amorphous InGaZnO_x (In/Ga/Zn molar ratio 1/1/4), Zn atom (bonded to 5 O; 3.79 Å from the defect) at an O vacancy (charge 0; the missing O was bonded to 2 In and 2 Zn; nearest metals In at 1.5 Å, Zn at 1.8 Å, Zn at 2.2 Å, Ga at 3.0 Å and In at 3.1 Å) / DFT (r2SCAN) (remark: such values missed their lab check; a learned potential made the glass) / electric quadrupole interaction constant C_Q(⁶⁷Zn) -27.5 MHz / η (EFG) 0.41
amorphous InGaZnO_x (In/Ga/Zn molar ratio 1/3/6), Zn atom (bonded to 4 O at 1.89 to 2.03 Å), defect-free, quenched sample 6 / HSE06 on r2SCAN geometries (remark: such values missed their lab check; a learned potential made the glass) / electric quadrupole interaction constant C_Q(⁶⁷Zn) 20.7 MHz
amorphous indium-zinc oxide (1:3 In:Zn), Zn atom (bonded to 5 O; to 4 O without the defect; 3.83 Å from the defect) at an O vacancy with one H 3.7 Å away (charge -1; as H on metal; the missing O was bonded to 4 Zn; the metals nearest to the vacant site are Zn at 1.3 Å, Zn at 1.7 Å, Zn at 1.7 Å, Zn at 2.8 Å and In at 3.3 Å) / HSE06 on r2SCAN geometries (remark: such values missed their lab check; a learned potential made the glass; it may ionize in a larger cell; metals trap two of the electrons, and in HSE06 such forms are almost never as stable as charge +1; includes a lasting rearrangement of the glass) / electric quadrupole interaction constant C_Q(⁶⁷Zn) -11.1 MHz
amorphous In-Zn oxide (In:Zn = 5:1), Zn atom (bonded to 5 O at 1.96 to 2.15 Å), defect-free, quenched sample 6 / HSE06 on r2SCAN geometries (remark: such values missed their lab check; a learned potential made the glass; the sign means little, as η is near 1) / electric quadrupole interaction constant C_Q(⁶⁷Zn) 10.1 MHz
amorphous gallium-zinc oxide (1:5 Ga:Zn), Zn atom (bonded to 3 O; 3.92 Å from the defect) at an O vacancy (charge 0; the missing O was bonded to 1 Ga and 3 Zn; nearest metals Zn at 1.6 Å, Ga at 1.6 Å, Zn at 2.4 Å, Zn at 2.4 Å and Ga at 3.2 Å) / LAK on r2SCAN geometries (remark: such values missed their lab check; a learned potential made the glass) / electric quadrupole interaction constant C_Q(⁶⁷Zn) 58.8 MHz
amorphous gallium-zinc oxide (1:2 Ga:Zn), Zn atom (bonded to 4 O at 1.92 to 2.09 Å), defect-free, quenched sample 6 / DFT (r2SCAN) (remark: such values missed their lab check; a learned potential made the glass) / electric quadrupole interaction constant C_Q(⁶⁷Zn) 34.9 MHz / η (EFG) 0.59
amorphous In-Zn oxide (In:Zn = 1:5), Zn atom (bonded to 4 O; 3.65 Å from the defect) at an O vacancy (charge 0; the missing O was bonded to 1 In and 3 Zn; nearest metals Zn at 1.5 Å, Zn at 2.0 Å, Zn at 2.4 Å, In at 2.5 Å and Zn at 3.1 Å) / HSE06 on r2SCAN geometries (remark: such values missed their lab check; a learned potential made the glass) / electric quadrupole interaction constant C_Q(⁶⁷Zn) -8.9 MHz
amorphous InGaZnO_x (In/Ga/Zn molar ratio 2/3/1), Zn atom (bonded to 3 O; to 4 O without the defect; 2.92 Å from the defect) at an O vacancy (charge 0; the missing O was bonded to 2 Ga and 1 Zn; nearest metals Ga at 0.9 Å, Ga at 2.0 Å, Zn at 2.2 Å, Zn at 2.9 Å and Ga at 3.2 Å) / LAK on r2SCAN geometries (remark: such values missed their lab check; a learned potential made the glass; includes a lasting rearrangement of the glass) / electric quadrupole interaction constant C_Q(⁶⁷Zn) 47.3 MHz
amorphous gallium-zinc oxide (2:1 Ga:Zn), Zn atom (bonded to 4 O at 1.91 to 2.07 Å), defect-free, quenched sample 8 / HSE06 on r2SCAN geometries (remark: such values missed their lab check; a learned potential made the glass) / electric quadrupole interaction constant C_Q(⁶⁷Zn) -15.0 MHz
amorphous InGaZnO_x (In/Ga/Zn molar ratio 3/2/1), Zn atom (bonded to 4 O; to 5 O without the defect; 3.63 Å from the defect) at interstitial H (charge +1; as a hydroxyl; nearest metals Zn at 2.4 Å, In at 2.6 Å, Zn at 2.8 Å, Ga at 3.2 Å and Ga at 3.4 Å) / HSE06 on r2SCAN geometries (remark: such values missed their lab check; a learned potential made the glass; the sign means little, as η is near 1) / electric quadrupole interaction constant C_Q(⁶⁷Zn) -16.6 MHz
amorphous In-Zn oxide (In:Zn = 1:2), Zn atom (bonded to 4 O; to 5 O without the defect; 3.17 Å from the defect) at interstitial H (charge -1; as H on metal; nearest metals Zn at 1.8 Å, In at 1.9 Å, In at 2.3 Å, Zn at 2.8 Å and Zn at 3.2 Å) / HSE06 on r2SCAN geometries (remark: such values missed their lab check; a learned potential made the glass; usually not the lowest form at this charge; includes a lasting rearrangement of the glass; the sign means little, as η is near 1) / electric quadrupole interaction constant C_Q(⁶⁷Zn) -26.9 MHz
amorphous gallium-zinc oxide (1:1 Ga:Zn), Zn atom (bonded to 5 O; to 4 O without the defect; 3.60 Å from the defect) at interstitial H (charge -1; as H on metal; nearest metals Ga at 1.6 Å, Zn at 1.7 Å, Zn at 2.7 Å, Ga at 2.7 Å and Ga at 3.2 Å) / DFT (r2SCAN) (remark: such values missed their lab check; a learned potential made the glass; usually not the lowest form at this charge; includes a lasting rearrangement of the glass) / electric quadrupole interaction constant C_Q(⁶⁷Zn) 16.6 MHz / η (EFG) 0.30
amorphous InGaZnO_x (In/Ga/Zn molar ratio 2/1/3), Zn atom (bonded to 4 O at 1.87 to 2.04 Å) (the higher in coupling of 2 such), defect-free, quenched sample 7 / DFT (r2SCAN) (remark: such values missed their lab check; a learned potential made the glass) / electric quadrupole interaction constant C_Q(⁶⁷Zn) 20.5 MHz / η (EFG) 0.70
amorphous InGaZnO_x (In/Ga/Zn molar ratio 1/1/2), Zn atom (bonded to 4 O; 3.94 Å from the defect) at an O vacancy holding one H (charge +1; as H on metal; the missing O was bonded to 1 Ga and 2 Zn; nearest metals Ga at 1.9 Å, Zn at 1.9 Å, Zn at 2.5 Å, Ga at 3.3 Å and Zn at 3.4 Å) / HSE06 on r2SCAN geometries (remark: such values missed their lab check; a learned potential made the glass) / electric quadrupole interaction constant C_Q(⁶⁷Zn) -27.8 MHz
amorphous In-Zn oxide (In:Zn = 1:1), Zn atom (bonded to 4 O; 3.82 Å from the defect) at interstitial H (charge +1; as a hydroxyl; nearest metals In at 2.4 Å, Zn at 2.4 Å, In at 2.7 Å, Zn at 2.7 Å and In at 2.7 Å) / DFT (r2SCAN) (remark: such values missed their lab check; a learned potential made the glass) / electric quadrupole interaction constant C_Q(⁶⁷Zn) 15.0 MHz / η (EFG) 0.34
amorphous indium-zinc oxide (2:1 In:Zn), Zn atom (bonded to 4 O; 3.10 Å from the defect) at an O vacancy (charge +2; the missing O was bonded to 3 In; nearest metals In at 2.3 Å, In at 2.3 Å, In at 2.4 Å, Zn at 3.1 Å and In at 3.6 Å) / HSE06 on r2SCAN geometries (remark: such values missed their lab check; a learned potential made the glass) / electric quadrupole interaction constant C_Q(⁶⁷Zn) 17.2 MHz
amorphous Ga-Zn oxide (Ga:Zn = 5:1), Zn atom (bonded to 4 O and 1 H; to 5 O without the defect; 2.23 Å from the defect) at interstitial H (charge -1; as H on metal; nearest metals Ga at 1.6 Å, Zn at 2.2 Å, Zn at 2.8 Å, Ga at 2.9 Å and Ga at 3.0 Å) / DFT (r2SCAN) (remark: such values missed their lab check; a learned potential made the glass; usually not the lowest form at this charge) / electric quadrupole interaction constant C_Q(⁶⁷Zn) -26.9 MHz / η (EFG) 0.29
amorphous InGaZnO_x (In/Ga/Zn molar ratio 2/1/2), Zn atom (bonded to 3 O; to 4 O without the defect; 2.01 Å from the defect) at an O vacancy (charge 0; the missing O was bonded to 2 In and 1 Zn; nearest metals In at 1.7 Å, In at 1.9 Å, Zn at 2.0 Å, Zn at 2.9 Å and Ga at 3.6 Å) / LAK on r2SCAN geometries (remark: such values missed their lab check; a learned potential made the glass) / electric quadrupole interaction constant C_Q(⁶⁷Zn) 24.9 MHz
amorphous In-Ga-Zn oxide (In:Ga:Zn = 1:4:1), Zn atom (bonded to 4 O; 3.89 Å from the defect) at an O vacancy (charge +2; the missing O was bonded to 2 Ga and 1 Zn; nearest metals Ga at 2.3 Å, Zn at 2.4 Å, Ga at 2.6 Å, Ga at 3.5 Å and Ga at 3.6 Å) / DFT (r2SCAN) (remark: such values missed their lab check; a learned potential made the glass) / electric quadrupole interaction constant C_Q(⁶⁷Zn) -28.8 MHz / η (EFG) 0.56
amorphous InGaZnO_x (In/Ga/Zn molar ratio 5/1/3), Zn atom (bonded to 4 O; 2.45 Å from the defect) at interstitial H (charge +1; as a hydroxyl; nearest metals Zn at 2.4 Å, Zn at 2.5 Å, Zn at 2.5 Å, In at 2.6 Å and In at 2.7 Å) / HSE06 on r2SCAN geometries (remark: such values missed their lab check; a learned potential made the glass; the structure isn't a minimum in HSE06; includes a lasting rearrangement of the glass) / electric quadrupole interaction constant C_Q(⁶⁷Zn) -22.9 MHz
amorphous InGaZnO_x (In/Ga/Zn molar ratio 1/3/2), Zn atom (bonded to 4 O; 2.89 Å from the defect) at interstitial H (charge +1; as a hydroxyl; nearest metals Ga at 2.3 Å, Ga at 2.4 Å, Zn at 2.5 Å, Zn at 2.9 Å and Ga at 3.1 Å) / LAK on r2SCAN geometries (remark: such values missed their lab check; a learned potential made the glass; includes a lasting rearrangement of the glass) / electric quadrupole interaction constant C_Q(⁶⁷Zn) 15.0 MHz
amorphous InGaZnO_x (In/Ga/Zn molar ratio 2/1/1), Zn atom (bonded to 4 O; 3.28 Å from the defect) at interstitial H (charge -1; as H on metal; nearest metals In at 1.8 Å, Ga at 1.9 Å, Ga at 2.7 Å, Ga at 3.2 Å and In at 3.2 Å) / LAK on r2SCAN geometries (remark: such values missed their lab check; a learned potential made the glass; the structure isn't a minimum in HSE06; usually not the lowest form at this charge; includes a lasting rearrangement of the glass) / electric quadrupole interaction constant C_Q(⁶⁷Zn) 30.0 MHz
amorphous InGaZnO_x (In/Ga/Zn molar ratio 1/2/1), Zn atom (bonded to 4 O; 2.40 Å from the defect) at interstitial H (charge -1; as a hydroxyl; nearest metals Zn at 2.3 Å, Zn at 2.4 Å, Zn at 2.6 Å, Ga at 2.8 Å and Ga at 3.5 Å) / LAK on r2SCAN geometries (remark: such values missed their lab check; a learned potential made the glass; metals trap two of the electrons, and in HSE06 such forms are almost never as stable as charge +1; includes a lasting rearrangement of the glass; the sign means little, as η is near 1) / electric quadrupole interaction constant C_Q(⁶⁷Zn) 20.9 MHz
amorphous InGaZnO_x (In/Ga/Zn molar ratio 10/1/1), Zn atom (bonded to 5 O; to 4 O without the defect; 2.49 Å from the defect) at interstitial H (charge +1; as a hydroxyl; nearest metals Zn at 2.5 Å, In at 2.7 Å, In at 2.8 Å, In at 2.8 Å and In at 3.4 Å) / LAK on r2SCAN geometries (remark: such values missed their lab check; a learned potential made the glass) / electric quadrupole interaction constant C_Q(⁶⁷Zn) -16.0 MHz
a-InGaZnO4 at a low density of 5.24 g/cm³, Zn atom (bonded to 4 O and 1 H; to 4 O without the defect; 1.77 Å from the defect) at an O vacancy with one H 2.6 Å away (charge -1; as H on metal; the missing O was bonded to 2 In and 2 Zn; the metals nearest to the vacant site are In at 1.6 Å, In at 2.0 Å, Zn at 2.2 Å, Zn at 2.3 Å and Ga at 3.4 Å) / DFT (r2SCAN) (remark: such values missed their lab check; a learned potential made the glass; metals trap two of the electrons, and in HSE06 such forms are almost never as stable as charge +1) / electric quadrupole interaction constant C_Q(⁶⁷Zn) 31.1 MHz / η (EFG) 0.87
amorphous InGaZnO_x (In/Ga/Zn molar ratio 3/1/1), Zn atom (bonded to 4 O at 1.93 to 2.00 Å), defect-free, quenched sample 6 / DFT (r2SCAN) (remark: such values missed their lab check; a learned potential made the glass) / electric quadrupole interaction constant C_Q(⁶⁷Zn) -5.8 MHz / η (EFG) 0.65